Calculated properties

Formula  Space group  Case  Theory  Remark  Formation energy per atom [eV per atom]
AsSe2  C2/m  sheet, 1 layer  rVV10  -  0.07
rhombohedral TiSn2S6  R-3  -  DFT (LDA)  doubtful: it relaxed to a cell whose proportions differ from the given one's by over 8%  -0.75
Al2AsSb  Pm  -  rSCAN  doubtful: it includes the strain energy of another functional's geometry  -0.42
orthorhombic V3Mo2Ru  Cmmm  -  SG4  doubtful: it includes the strain energy of another functional's geometry  -0.22
Ni2BiS  Pmma  -  rev-vdW-DF2  -  -0.30
monoclinic Ti3TaNb  C2/m  -  SevenNet-l3i5 (machine-learned potential)  -  0.02
hexagonal Nb2PtAl3  P6_3/mmc  -  r2SCAN+SOC  doubtful: it includes the strain energy of another functional's geometry  -0.77
monoclinic Co4Pd2PtMn2  C2/m  -  DFT-r2SCAN  doubtful: it includes the strain energy of another functional's geometry  -0.10
Sn5Se7  C2/m  -  WC  doubtful: it includes the strain energy of another functional's geometry  -0.37
PdF5  C2/c  -  TM  doubtful: it includes the strain energy of another functional's geometry  -1.04
monoclinic copper(II) bromide  C2/m  nanosheet, 1 ML  rev-vdW-DF2  -  -0.44
monoclinic LaLuW3O12  Cc  -  BEEF-vdW  doubtful: it includes the strain energy of another functional's geometry  -2.67
Zr4NbPd3  P4/mmm  -  DFT-PBEsol  -  -0.45
monoclinic Ta5Cr  C2/m  -  MACE-MPA-0 (machine-learned potential)  -  0.02
hexagonal Zr6BSb2  P-62m  -  DFT-PBEsol  -  -0.67
triclinic La4Se7S  P1  -  MACE-MPA-0 (machine-learned potential)  -  -1.78
hexagonal Mg4IrPtSi2  P-6m2  -  PET-OMat-S (machine-learned potential)  -  -0.61
hexagonal Sc2TeSe  P-6m2  -  rev-vdW-DF2  doubtful: it includes the strain energy of another functional's geometry  -1.41
tetragonal BaLaZrTiN5  I4/mmm  -  DFT-r2SCAN  -  -1.35
RbGaSbH  P3m1  -  DFT-PBEsol  -  -0.32
hexagonal LaC8  P6/mmm  -  DFT-r2SCAN  -  -0.18
monoclinic Co4Al2Si3Ge  Cm  -  DFT-r2SCAN  -  -0.40
orthorhombic Cu3Pt2Ag4  Fmm2  -  MACE-MPA-0 (machine-learned potential)  -  0.02
orthorhombic SrCaMgP2  Cmc2_1  -  DFT-HSE06  -  -1.19